Compound & Symmetry & Case & Method & Remark & Result \\
\hline
interstitial H in amorphous In-Ga oxide (In:Ga = 1:5) & - & mean over sites & DD-PBE0 + transition-state theory with r²SCAN prefactors & a learned potential made the glass; not checked against measurements; in r2SCAN it would probably ionise first at some sites & log10 k_hop(100 °C) in s⁻¹, minimum-E_a H migration between metal cations, defect charge -1 2.2; log10 k_hop(250 °C) in s⁻¹, minimum-E_a H migration between metal cations, defect charge -1 5.3; log10 k_hop(400 °C) in s⁻¹, minimum-E_a H migration between metal cations, defect charge -1 7.1 \\
the third transition state in the aqueous cleavage of the Si-O bond of Si(OH)2-O in the ring Si(OH)2O(SiH2O)3 (a cluster model of SiO2) by HF & - & 3 further explicit waters, etchant at 1 mol/L, associative path; at this point: Si-O breaks & B3LYP-D4/C-PCM & - & interatomic distance r(Si-O) for the bond to the departing group 2.160 Å; magnitude of the imaginary wavenumber 90 cm⁻¹ \\
hydroxylated α-cristobalite SiO2(101) surface with a single-silanol density of 4.9 OH/nm² & - & etch step (*NH)(*O)2SiF + HCl(g) → (*O)2SiClF···*NH2 (HCl adding across the Si-N back bond; NH in place of one of the site's O neighbours), 1.63 nm^2 surface supercell & r²SCAN+rVV10 & - & product-state length of the new Si-Cl bond 2.28 Å; product-state length of the new N-H bond 1.02 Å \\
Rh self-interstitial diffusion along the Σ3 (111)[1-10] symmetric tilt GB in CsCl-type RhAl & - & - & RPBE & not checked against measurements; the defect's lowest form includes an antisite, and might come apart & E_m along [1-10] 0.92 eV; E_m along [11-2] 0.92 eV; migration barrier along the easiest direction, referenced to bulk 0.44 eV; migration barrier in the easiest direction minus the bulk's, plus the segregation energy -4.60 eV \\
SiCl2OCH(CH2N(CH3)2)(CH3)* → dmap* + SiCl2* on Ni-terminated δ-Ni2Si(100) (b < a < c) & - & dmap: 1-dimethylamino-2-propoxide & rev-vdW-DF2 & the barrier may be too low, as DFT didn't follow the whole path & O-Si bond length in the transition state (breaking bond) 2.37 Å; ν_imag of the transition state (magnitude, slab frozen) 139 cm⁻¹; transition-state net Bader charge of the adsorbate -0.43 e; ZPE(TS) − ZPE(reactant state) -0.02 eV \\
the gas-phase reaction Zr(SiH3)(NMe2)3 → Zr(NMe2)3 + SiH3 & - & - & ωB97M-V//PBE0-D3(BJ) & not checked against measurements & BDE_298 285.4 kJ/mol; reaction Gibbs free energy at 298 K and 1 bar 237 kJ/mol; reaction Gibbs free energy at 500 K and 1 bar 203 kJ/mol; reaction Gibbs free energy at 700 K and 1 bar 170 kJ/mol \\
adlayer of Al(CH3) on the Al termination of RuAl(100) & - & cell cross-section 1.07 nm^2 & rev-vdW-DF2 & not checked against measurements & mean reaction energy per adsorbate for forming the adlayer from Al(s), CH4(g) and H2(g), at 0.9 nm⁻² 1.08 eV; mean reaction energy per adsorbate for forming the adlayer from Al(s), CH4(g) and H2(g), at 4.7 nm⁻² 0.25 eV; mean reaction energy per adsorbate for forming the adlayer from Al(s), CH4(g) and H2(g), at 6.5 nm⁻² 0.24 eV; mean reaction energy per adsorbate for forming the adlayer from Al(s), CH4(g) and H2(g), at 8.4 nm⁻² 0.39 eV; mean reaction energy per adsorbate for forming the adlayer from Al(s), CH4(g) and H2(g), at 9.3 nm⁻² 0.48 eV \\
C6* chain scission to CCCC* and C2* over Si-terminated TaSi2(10-12) & - & chain-C6: a chain of bare carbon atoms & harmonic transition-state theory on r²SCAN+rVV10//rev-vdW-DF2 & the same calculation in rev-vdW-DF2 missed its lab check on barriers & log10(k_1/s⁻¹), forward step, T = 200 °C -0.6; log10(k_1/s⁻¹), forward step, T = 300 °C 1.9; log10(k_1/s⁻¹), forward step, T = 400 °C 3.7; log10 of the reverse rate constant in s⁻¹ at 300 °C, per site at unit coverages 1.4 \\
InSb & F-43m & stretched along [110], otherwise unconstrained & DFT (r2SCAN) & - & transverse strain perpendicular to the loading direction and to [001] at 15% tensile strain 0.2 %; transverse strain perpendicular to the loading direction and to [001] at 17.5% tensile strain 0.4 %; transverse strain perpendicular to the loading direction and to [001] at 20% tensile strain 0.6 %; transverse strain perpendicular to the loading direction and to [001] at 22.5% tensile strain 0.7 %; transverse strain perpendicular to the loading direction and to [001] at 23.8% tensile strain 0.8 %; transverse strain perpendicular to the loading direction and to [001] at 25% tensile strain 0.7 % \\
hydrogen-passivated germanium (110) surface & - & reaction SiH2Cl2(g) + H* → SiH2Cl* + HCl(g) (exchange with a surface group; the two bonds swap partners) at a surface Ge atom, periodic surface cell, 1.36 nm² & RPBE//r²SCAN+rVV10 & not checked against measurements & adsorption energy before reaction (negative if bound) 0.15 eV; E_rxn (separated products vs. separated reactants) 0.85 eV; pre-desorption reaction energy, from separated reactants to adsorbed products 0.90 eV; product desorption energy -0.05 eV \\
H⁻ formation from gaseous CHF2CF2 by electron-induced ion-pair dissociation, leaving C2F4⁺ & - & parent molecule: 1,1,2,2-tetrafluoroethyl radical & r²SCAN-D4//ωB97X-D3(BJ) & not checked against measurements & thermochemical threshold E_th(0 K) 11.11 eV \\
clean NiSi(010) (Pnma setting, b the shortest axis) & - & surface Ni atom (bonded to 5 Si, and to C and Al of the adsorbate; 0.2 Å above the adsorbate-free surface's top heavy atom) beside intact adsorbed AlMe3, surface coverage 0.89 nm⁻² & r²SCAN+rVV10 & the thin slab distorts; the surface is metastable, as it has a lower form; at best metastable, as a reacted form is lower & shortest Ni-Si bond distance 2.33 Å; Ni-Si bond length (max) 2.59 Å; Ni(surface)-C(adsorbate) bond distance 2.15 Å; Ni(surface)-Al(adsorbate) bond distance 2.40 Å \\
GaAs & - & silver in an interstitial position (Ag_{i}) & r²SCAN with HSE06 band edges & a lower state may be missing & highest thermodynamically stable charge state 1 e; lowest value of q among the stable charge states 0.00 e \\
Si (Fd-3m) with Te on 3.12% of the Si sites (1.5×10²¹ cm⁻³) & - & periodic array of neutral dopants, at the undoped r2SCAN lattice, no spin-orbit coupling & HSE06 on r²SCAN geometries & this method missed its lab check; the mass is rough, as the band is strongly mixed & electron optical effective mass 0.361 mₑ; intraband plasma frequency 3.44 eV \\
Si(111) with one Br on each top Si atom & - & etch step (*Si)2SiBr2 + HBr(g) → (*Si)SiBr3 + *SiH (HBr breaking the Si-Si back bond; once the site has reacted with 1 HBr), 1.15 nm^2 surface supercell & rev-vdW-DF2//r²SCAN+rVV10 & not checked against measurements; includes the strain of a crowded layer & adsorption energy before reaction (negative if bound) -0.23 eV \\
monoclinic HfO2 (-111) surface after fluorination (18.3 × 10¹⁴ F atoms/cm²) & - & surface F atom (bonded to Hf; 0.5 Å below the adsorbate-free surface's top heavy atom) beside intact adsorbed MoO2Cl2, surface coverage 0.76 nm⁻² & r²SCAN+rVV10 & the surface is metastable, as it has a lower form; a bond of the surface opens & F–Hf bond length 1.92 Å \\
subsurface interstitial C under the Ir(100) surface & - & 1.7 C atoms/nm², most stable site up to 2.15 Å deep & rev-vdW-DF2 & the real surface reconstructs, unlike this one & maximum host-atom displacement 1.01 Å; elastic strain energy stored in the host lattice 2.07 eV \\
Ru on W's site in free-standing monolayer 2H-WSe2 & - & - & rev-vdW-DF2 & such values missed their lab check & ε(+1/+2) − E_v -0.34 eV; E_c − ε(+1/+2) 1.94 eV; defect level ε(+2/+1) with respect to the vacuum level -5.65 eV; ε(0/+1) − E_v 0.42 eV; E_c − ε(0/+1) 1.18 eV; defect level ε(+1/0) with respect to the vacuum level -4.90 eV \\
Ru(0001) (clean surface) & - & H2 adsorbed on a full inhibitor layer of bis(dimethylamino)dimethylsilane (bound by SiMe2(NMe2)2 → SiC6H17N2* + ½ H2; 1.9 per nm²), simulation cell cross-section 1.57 nm² & r²SCAN+rVV10 & the reference surface relaxed to a lower form & Δμ per cell on adsorption (positive for positive end outward) 0.01 e Å; work function change ΔΦ on adsorption -0.01 eV; ZPE correction to E_ads 0.07 eV; harmonic ΔS of adsorption at 250 °C and 1 bar -89 J/(mol K) \\
interstitial H in amorphous In-Zn oxide (In:Zn = 5:1) & - & charge +1, as a hydroxyl whose O is bonded to Zn at 2.01 Å, In at 2.17 Å, with the next O 2.18 Å from H & DFT (r2SCAN) & a learned potential made the glass; this method's wavenumbers just missed their lab check & ν_O-H (harmonic) 3709 cm⁻¹; R_O-H 0.968 Å; Q_B(H) 0.58 e \\
a-InGaZnO4 & - & O atom (bonded to 1 In, 1 Ga and 1 Zn; 3.10 Å from the defect) at an O vacancy (charge 0; the missing O was bonded to 2 Ga and 1 Zn; nearest metals Ga at 1.3 Å, Zn at 1.9 Å, Ga at 2.5 Å, Ga at 3.1 Å and Zn at 3.4 Å) & DFT (r2SCAN) & such values missed their lab check; a learned potential made the glass & C_Q (e²qQ/h) of ¹⁷O 4.25 MHz; EFG tensor asymmetry 0.45 \\
gaseous CoF2(OH) & - & name: difluoro(hydroxo)cobalt & PBE0-D3(BJ)//ωB97X-D3(BJ) & not checked against measurements; a ground state's spin is unsure & AIE 11.46 eV \\
TS2 structure for aqueous-phase Ta–O scission of TaO(OH)2-OTaO(OH)2 (a molecular model of Ta2O5) by the H2PO4⁻ anion & - & 3 further explicit waters, etchant at 1 mol/L, a path on which the metal first binds the new group; at this point: H transfer & B3LYP-D4/C-PCM & - & interatomic distance r(Ta-O) for the bond to the departing group 2.124 Å; magnitude of the imaginary wavenumber 782 cm⁻¹ \\
HfN & Fm-3m & sodium diffusion via vacancies, substituting for Hf, as a complex with a vacant Hf site & DFT (r2SCAN) & - & Q_B(Na, TS) from Bader charge analysis 0.81 e; μ(Na) at the transition state 0.0 μ_B; transition-state relaxation volume 3.5 Å^3; closest Na-N contact in the saddle-point configuration 2.20 Å; closest Na-Hf contact in the saddle-point configuration 2.52 Å \\
Fe + Cs system (two neutral atoms in free space) & - & state: lowest found, energy reference: free atoms & scalar-relativistic Hartree-Fock & not checked against measurements & interaction potential at an internuclear distance of 0.7 Å 681.2 eV; interaction potential at an internuclear distance of 0.8 Å 424.9 eV; interaction potential at an internuclear distance of 0.9 Å 265.8 eV; interaction potential at an internuclear distance of 1 Å 167.4 eV; interaction potential at an internuclear distance of 1.1 Å 109.2 eV; interaction potential at an internuclear distance of 1.2 Å 73.81 eV \\
Si_Al in CuAl2(001) (θ phase, Al termination, depth 4.7 Å) & - & - & rev-vdW-DF2 & this method missed its lab check on pure metals & Si_Al defect formation energy with chemical potentials from solid Si and solid Al 0.51 eV \\
adsorbed CH3CCHCH on the Si-terminated (011) facet of PtSi (axes chosen so that b < a < c) & - & - & rev-vdW-DF2 & this method missed its lab check & formation energy relative to CH4(g) and H2(g) 3.33 eV \\
rhombohedral YOF & R-3m & silicon substituting for fluorine (Si_{F}) & hybrid DFT (HSE06) & a charge may not be stable; the carriers may be the host's own; the host's gap may be too narrow & ε(−4/−3) − E_v 6.37 eV; E_c − ε(−4/−3) 0.26 eV \\
S + Ga system (two neutral atoms in free space) & - & lowest state identified, spin-unrestricted SCF & scalar-relativistic r²SCAN & - & N↑ − N↓ at 1.1 Å separation 1; N↑ − N↓ at 1.2 Å separation 1; N↑ − N↓ at 1.3 Å separation 1; N↑ − N↓ at 1.4 Å separation 1; N↑ − N↓ at 1.5 Å separation 1; N↑ − N↓ at 1.6 Å separation 1 \\
gaseous Mo(PF3)6 & - & - & PBE0-D3(BJ) & - & magnitude of the dipole moment 0.01 D; HOMO level -7.93 eV; calculated ΔE_HOMO-LUMO 6.47 eV; zero-point energy (ZPE) 170.9 kJ/mol; S° at T = 298 K 793 J/(mol K); wavenumber of the strongest IR-active mode in the harmonic approximation 916 cm⁻¹ \\
layered hexagonal polymorph of GaN (kept unbuckled) with scandium on 25% of all metal sites and every other basal plane left dopant-free & - & Ga36Sc12N48 supercell, cell shape and volume relaxed to zero stress & r²SCAN+rVV10 & - & average QTAIM atomic charge of Ga 1.68 e; average QTAIM atomic charge of Sc 1.90 e; average QTAIM atomic charge of N -1.74 e \\
gas-phase CH2FCF2 fragmenting into C2HF3 and atomic hydrogen & - & parent molecule: 1,1,2-trifluoroethyl radical & r²SCAN-D4//ωB97X-D3(BJ) & not checked against measurements & bond dissociation energy (BDE) at 0 K 1.97 eV \\